Computed values

DD-r2SCANH gives an Al-on-B substitution (Al_B) in CuBSSe [I2₁2₁2₁, #24] (1 out of 10) a theoretical largest energy gap near the Fermi level of 2.670 eV and a theoretical ε(lowest unoccupied) − ε(highest occupied) of 2.670 eV.
PET-OMat-S (machine-learned potential) gives Tl2PdClBr3 [Amm2] a K_0 of 12 GPa.
OFR2 gives MgBa₈ [I4/mmm, #139] a DOS near E_F (about ±0.2 eV) of 1.325 states/eV per atom.
PBEsol predicts that the W₄Ta(100) surface [I4/m, #87] (17.8 Å slab) has a DOS near E_F (about ±0.2 eV) of 0.615 states/eV per atom.
HSEsol gives the SnInZr(001) surface [Cmcm, #63] (6.2 Å slab) a theoretical electronic band gap of 0.00 eV.
r2SCAN predicts that Zr₄Hf₄CN [C2/m, #12] has a ΔE_f of -0.63 eV atom⁻¹.
r2SCAN+rVV10 predicts that the caesium silver iron chloride(110) surface [Fm3̄m, #225] (10.7 Å slab) (remark: not the ground state) has a maximum atom-resolved spin moment of 4.021 μB.
PBEsol predicts that the Ga₂In₂BAs₅(100) surface [I4̄m2, #119] (7.9 Å slab) has a surface energy γ of 0.55 J/m^2.
PBEsol predicts that the rubidium iron molybdate(101̄0) surface [P3̄, #147] (14.8 Å slab) (remark: not the ground state) has a conduction band minimum below the vacuum level of 5.24 eV.
r2SCAN gives ZrHfN₂O [I4mm, #107] a ΔE_mix vs. I4/mmm Hf₂N₂O and I4/mmm Zr₂N₂O of 0.816 meV/atom.
r2SCAN predicts that neutral Au on the Zr site (Au_Zr) (14-fold site) in AuPdZr₄ [P4/mmm, #123] (24 atoms per supercell) has a DOS near E_F (about ±0.4 eV) of 0.757 states/eV per atom.
r2SCAN+D3(BJ)+SOC predicts that a Cu-on-Au substitution (Cu_Au) (3-fold site) in Al₂Au₄Sr₃ [C2/m, #12] (1 out of 12) has a DOS near E_F (about ±0.4 eV) of 0.498 states/eV per atom.
r2SCAN predicts that CoFe₇ [Fm3̄m, #225] has a magnetic moment per atom of 2.67 μB per atom.
HSE06 predicts that the Zn₃Hg₂Se₂Te₃(112̄0) surface [R3m, #160] (8.6 Å slab) has a mean nearest-neighbour distance of 2.538 angstrom, a distance between the top and bottom atomic planes of the slab of 6.982 angstrom and a separation of the closest pair of atoms of 2.403 angstrom.
WC gives the (111) surface of Rh3Sn [Pm-3m] (6.8 Å film) a DOS near E_F (about ±0.2 eV) of 1.092 states/eV per atom.
HSE06 gives a neutral O monovacancy (V_O) (4-fold site) in ReIn₆O₁₂ [R3̄, #148] (38 atoms per supercell) a theoretical ε(lowest unoccupied) − ε(highest occupied) of 1.579 eV, a net spin magnetization integrated over the cell of 2 μB and a maximum atom-resolved spin moment of 0.852 μB.